Computed values

[GGA-PBEsol] Cd₂InVAs₄ (cadmium indium vanadium arsenide) (#82), Mo_{V}, sublattice concentration 1/4: N(E) within ~0.4 eV of E_F = 0.295 states/eV per atom